Computed values

With rSCAN, we obtain for GaInSbAs [P3m1] (remark: doubtful: it includes the strain energy of another functional's geometry) a formation energy of -0.2 eV/atom.
Calculations on ScFrS2 [P63/mmc] with PET-MAD-S 1.6 (machine-learned potential) yield an elastic constant C44 of 18.08 GPa, a Poisson's ratio (Hill average) of 0.295, a longitudinal speed of sound in a polycrystal of 4.109 km/s, a transverse speed of sound in a polycrystal of 2.215 km/s and an elastic Debye temperature of 246.1 K.
Calculations on ZnBa3O [Pm-3m] with MACE-MPA-0 (machine-learned potential) yield a lowest optical phonon at the zone centre (negative if imaginary) of 36.42 cm⁻¹.
With HSE12s, we obtain for PbTiZrS2 [Cmcm] a lowest optical phonon at the zone centre (negative if imaginary) of -156.4 cm⁻¹.
With MACE-MPA-0 (machine-learned potential), we obtain for Zn2Pd4YCa [P-6m2] a lowest optical phonon at the zone centre (negative if imaginary) of 54.23 cm⁻¹.
With DFT (PBEsol), we obtain for Hf3TiC2Si2 [P3m1] (remark: without LO-TO splitting) a highest zone-center phonon frequency of 611 cm-1.
Calculations on Sb4Al4P3As5 [Cm] with DFT (r2SCAN) yield a formation energy of -0.2 eV/atom.
Calculations on Ga4Ca5SrAs8 [C2] with HISS yield a mean electron effective mass of 0.34 m_e.
With r²SCAN+D3(BJ), we obtain for CsCl-type AlRh (under uniaxial strain of -1% in the [110] direction) a volume of 13 Å³/atom.
With r²SCAN+SOC, we obtain for MoHf2SiC4 [P3m1] (under uniaxial strain of +1.5% in the [1-100] direction) a density of states within about 0.2 eV of the Fermi level of 0.277 states/eV per atom.
With SOGGA11, we obtain for PdPtTiMg [F-43m] a theoretical band gap of 0.0 eV.
Calculations on Cd3PbSe2Te2 [Amm2] with DFT (LDA) yield a hole mass (harmonic mean over directions) of 0.546 m_e.